Relaxed structures from a DFT study of the step O-SiMe3* + AlCl3 → O-AlCl2* + SiMe3Cl (earlier: SiMe3(NMe2) binds at O-H and loses NMe2 as HNMe2) on α-cristobalite SiO2(101) with 4.9 single silanols per nm²

They can include metastable forms, forms that only their symmetry keeps from distorting, and reference structures, such as a clean host or a free molecule. Many lattices were held, and may come from another functional. Learned potentials proposed many of the starting structures, and made any amorphous part.

A slab (1 Al, 2 Cl, 15 H, 64 O and 32 Si atoms), relaxed in r2SCAN+rVV10 with the first 40 atoms held:
114
Lattice="12.8567 0 0 -2.0524 12.6918 0 0 0 20" pbc="T T F"
H 7.08 2.814 4.75
H 3.353 5.987 4.75
H -0.375 9.16 4.75
H 8.755 12.333 4.75
H 1.73 0.184 5.224
H 10.859 3.357 5.224
H 7.132 6.53 5.224
H 3.405 9.703 5.224
O 5.86 1.102 6.082
Si 6.589 2.542 6.105
O 2.133 4.275 6.082
Si 2.862 5.715 6.105
O 11.262 7.448 6.082
Si -0.866 8.888 6.105
O 7.535 10.621 6.082
Si 8.264 12.061 6.105
O 9.266 0.518 6.524
O 5.539 3.691 6.524
O 1.812 6.864 6.524
O 10.942 10.037 6.524
Si 2.254 0.294 6.593
O 0 2.816 6.648
Si 11.383 3.467 6.593
O 9.129 5.989 6.648
Si 7.656 6.64 6.593
O 5.402 9.162 6.648
Si 3.929 9.813 6.593
O 1.675 12.335 6.648
O 2.383 1.84 7.04
O 11.512 5.013 7.04
O 7.785 8.186 7.04
O 4.058 11.358 7.04
Si 5.232 0.017 7.095
Si 1.505 3.19 7.095
Si 10.634 6.363 7.095
Si 6.907 9.536 7.095
O 7.806 2.577 7.164
O 4.078 5.75 7.164
O 0.351 8.923 7.164
O 9.48 12.096 7.164
Si 9.107 1.719 7.606
O 10.41 2.676 7.616
Si 5.375 4.892 7.611
O 6.683 5.841 7.62
Si 1.65 8.071 7.61
O 2.96 9.016 7.613
Si 10.775 11.235 7.599
O -0.777 12.193 7.618
O 5.31 0.66 8.57
O 1.494 3.823 8.581
O 10.668 6.99 8.577
O 6.943 10.159 8.579
O 8.934 1.151 9.11
O 5.151 4.344 9.124
O 1.445 7.566 9.13
O 10.533 10.639 9.078
O 1.797 11.617 9.888
Si 4.633 0.332 9.99
Si 0.836 3.609 10.036
O 9.194 5.349 10.016
Si 10.002 6.757 10.023
O 5.533 8.47 10.028
Si 6.298 9.901 10.029
O 0.042 2.197 10.06
O 3.585 1.533 10.308
O 8.987 7.972 10.334
O 5.269 11.104 10.347
O -0.132 4.831 10.412
Si 11.067 10.823 10.594
Si 9.39 1.351 10.653
Si 5.653 4.498 10.66
Si 1.933 7.767 10.667
O -0.31 10.211 10.732
O 7.133 3.898 10.833
O 3.403 7.126 10.841
O 10.86 0.728 10.919
O 9.501 2.913 11.049
O -1.673 12.397 10.961
Si 12.417 1.083 11.131
O 2.057 3.573 11.11
Si 8.673 4.294 11.137
O 5.713 6.04 11.137
O 2.054 9.315 11.135
Si 1.194 10.69 11.095
O 5.748 0.351 11.159
O 11.151 6.773 11.156
Si 4.944 7.465 11.165
O 7.46 9.945 11.151
Si 3.354 2.681 11.399
Si 8.774 9.069 11.51
Si 5.046 12.205 11.514
O 8.331 0.561 11.581
O 4.643 3.612 11.602
Si -0.362 5.966 11.565
O 0.901 6.966 11.611
O 10.06 10.047 11.594
O 1.277 11.563 12.43
O -0.047 1.723 12.589
O 8.939 4.899 12.621
O 5.22 8.11 12.633
O 2.873 1.823 12.796
H 8.728 5.824 12.801
H 4.923 9.016 12.801
H 1.912 2.012 12.936
O 8.537 8.286 12.917
O 4.879 11.364 12.888
O -0.515 5.31 13.03
H 11.483 4.935 13.252
H 7.633 8.327 13.253
H -0.087 1.132 13.356
Al 3.207 0.118 13.586
H 4.367 11.782 13.599
Cl 4.988 0.442 14.689
Cl -0.598 12.665 14.782

A slab (1 Al, 2 Cl, 15 H, 64 O and 32 Si atoms), relaxed in rev-vdW-DF2 with the first 40 atoms held:
114
Lattice="12.8567 0 0 -2.0524 12.6918 0 0 0 20" pbc="T T F"
H 7.08 2.814 4.75
H 3.353 5.987 4.75
H -0.375 9.16 4.75
H 8.755 12.333 4.75
H 1.73 0.184 5.224
H 10.859 3.357 5.224
H 7.132 6.53 5.224
H 3.405 9.703 5.224
O 5.86 1.102 6.082
Si 6.589 2.542 6.105
O 2.133 4.275 6.082
Si 2.862 5.715 6.105
O 11.262 7.448 6.082
Si -0.866 8.888 6.105
O 7.535 10.621 6.082
Si 8.264 12.061 6.105
O 9.266 0.518 6.524
O 5.539 3.691 6.524
O 1.812 6.864 6.524
O 10.942 10.037 6.524
Si 2.254 0.294 6.593
O 0 2.816 6.648
Si 11.383 3.467 6.593
O 9.129 5.989 6.648
Si 7.656 6.64 6.593
O 5.402 9.162 6.648
Si 3.929 9.813 6.593
O 1.675 12.335 6.648
O 2.383 1.84 7.04
O 11.512 5.013 7.04
O 7.785 8.186 7.04
O 4.058 11.358 7.04
Si 5.232 0.017 7.095
Si 1.505 3.19 7.095
Si 10.634 6.363 7.095
Si 6.907 9.536 7.095
O 7.806 2.577 7.164
O 4.078 5.75 7.164
O 0.351 8.923 7.164
O 9.48 12.096 7.164
Si 9.109 1.714 7.628
O 10.419 2.677 7.648
Si 5.376 4.888 7.633
Si 1.651 8.066 7.631
O 2.969 9.018 7.645
Si 10.776 11.23 7.621
O -0.768 12.193 7.65
O 6.692 5.842 7.651
O 5.311 0.667 8.584
O 1.493 3.833 8.593
O 10.672 7.001 8.588
O 6.946 10.172 8.589
O 8.925 1.137 9.141
O 10.516 10.619 9.105
O 5.139 4.331 9.155
O 1.433 7.541 9.157
O 1.789 11.605 9.91
Si 4.619 0.338 10.009
O 9.195 5.331 10.03
Si 9.991 6.76 10.038
O 5.529 8.456 10.04
Si 6.285 9.906 10.044
O 0.047 2.178 10.082
Si 0.824 3.614 10.055
O 3.551 1.542 10.317
O 8.947 7.971 10.339
O -0.174 4.831 10.425
O 5.233 11.107 10.357
Si 11.073 10.788 10.629
Si 9.399 1.329 10.695
Si 5.662 4.478 10.699
Si 1.941 7.738 10.702
O -0.301 10.145 10.752
O 7.144 3.844 10.861
O 3.412 7.065 10.87
O 10.871 0.675 10.957
O -1.631 12.37 11.002
O 9.544 2.899 11.103
O 2.045 3.606 11.149
Si 1.201 10.664 11.13
O 5.729 0.375 11.202
Si 12.434 1.056 11.168
Si 8.686 4.278 11.176
O 5.761 6.028 11.187
O 11.134 6.805 11.194
Si 4.956 7.448 11.201
O 2.095 9.295 11.171
O 7.444 9.97 11.187
Si 3.334 2.681 11.44
Si 8.749 9.058 11.546
O 8.33 0.548 11.639
Si -0.386 5.961 11.606
Si 5.024 12.199 11.553
O 4.645 3.6 11.662
O 0.903 6.946 11.669
O 10.06 10.022 11.65
O 1.269 11.532 12.481
O -0.018 1.703 12.639
O 8.945 4.899 12.67
O 5.229 8.112 12.677
O 2.826 1.808 12.834
H 8.712 5.832 12.843
H 4.92 9.028 12.839
H 1.834 1.963 12.923
O 4.843 11.332 12.926
O 8.486 8.249 12.951
O -0.561 5.286 13.074
H 11.407 4.948 13.29
H 7.559 8.284 13.259
H -0.074 1.103 13.415
Al 3.182 0.097 13.643
H 4.332 11.761 13.649
Cl 4.975 0.431 14.751
Cl -0.635 12.612 14.843

A slab (1 Al, 2 Cl, 15 H, 64 O and 32 Si atoms), relaxed in PBEsol with the first 40 atoms held:
114
Lattice="12.8567 0 0 -2.0524 12.6918 0 0 0 20" pbc="T T F"
H 7.08 2.814 4.75
H 3.353 5.987 4.75
H -0.375 9.16 4.75
H 8.755 12.333 4.75
H 1.73 0.184 5.224
H 10.859 3.357 5.224
H 7.132 6.53 5.224
H 3.405 9.703 5.224
O 5.86 1.102 6.082
Si 6.589 2.542 6.105
O 2.133 4.275 6.082
Si 2.862 5.715 6.105
O 11.262 7.448 6.082
Si -0.866 8.888 6.105
O 7.535 10.621 6.082
Si 8.264 12.061 6.105
O 9.266 0.518 6.524
O 5.539 3.691 6.524
O 1.812 6.864 6.524
O 10.942 10.037 6.524
Si 2.254 0.294 6.593
O 0 2.816 6.648
Si 11.383 3.467 6.593
O 9.129 5.989 6.648
Si 7.656 6.64 6.593
O 5.402 9.162 6.648
Si 3.929 9.813 6.593
O 1.675 12.335 6.648
O 2.383 1.84 7.04
O 11.512 5.013 7.04
O 7.785 8.186 7.04
O 4.058 11.358 7.04
Si 5.232 0.017 7.095
Si 1.505 3.19 7.095
Si 10.634 6.363 7.095
Si 6.907 9.536 7.095
O 7.806 2.577 7.164
O 4.078 5.75 7.164
O 0.351 8.923 7.164
O 9.48 12.096 7.164
Si 9.112 1.718 7.626
O 10.418 2.679 7.635
Si 5.377 4.89 7.628
O 6.69 5.842 7.639
Si 1.653 8.069 7.627
O 2.967 9.019 7.633
Si 10.776 11.231 7.613
O -0.771 12.193 7.639
O 5.306 0.653 8.585
O 1.483 3.823 8.592
O 10.675 6.994 8.584
O 6.936 10.164 8.588
O 10.515 10.627 9.096
O 8.967 1.171 9.153
O 5.152 4.358 9.157
O 1.456 7.568 9.161
O 1.758 11.633 9.927
Si 4.615 0.346 10.013
O 9.178 5.349 10.025
Si 9.986 6.764 10.028
O 5.503 8.478 10.047
Si 6.279 9.912 10.044
O 0.04 2.202 10.115
Si 0.829 3.627 10.06
O 3.574 1.57 10.311
O 8.953 7.983 10.309
O -0.153 4.852 10.426
O 5.25 11.124 10.361
Si 11.043 10.799 10.625
Si 9.392 1.378 10.718
Si 5.641 4.515 10.709
Si 1.922 7.781 10.714
O -0.329 10.18 10.767
O 7.124 3.909 10.905
O 3.391 7.133 10.936
O -1.686 12.377 10.996
O 10.864 0.765 11.053
O 9.498 2.943 11.135
O 2.054 3.619 11.139
Si 1.166 10.701 11.145
O 5.727 0.373 11.198
Si 12.442 1.085 11.203
Si 8.667 4.332 11.197
O 5.714 6.061 11.199
O 11.125 6.81 11.18
Si 4.942 7.492 11.226
O 2.052 9.333 11.185
O 7.44 9.963 11.179
Si 3.337 2.695 11.439
Si 8.74 9.047 11.525
O 8.319 0.574 11.63
Si -0.393 5.98 11.596
O 10.039 10.02 11.64
Si 5.028 12.214 11.55
O 4.634 3.628 11.664
O 0.879 6.981 11.662
O 1.229 11.563 12.495
O 0.1 1.689 12.66
O 8.952 4.985 12.668
O 5.275 8.16 12.685
O 2.809 1.823 12.813
H 1.786 1.927 12.834
H 8.736 5.93 12.81
H 4.985 9.085 12.841
O 8.457 8.218 12.911
O 4.847 11.365 12.93
O -0.59 5.315 13.062
H 7.512 8.241 13.171
H 11.356 5.032 13.268
H 0.09 1.07 13.432
Al 3.174 0.145 13.635
H 4.294 11.796 13.625
Cl 4.975 0.429 14.731
Cl 1.426 -0.001 14.861
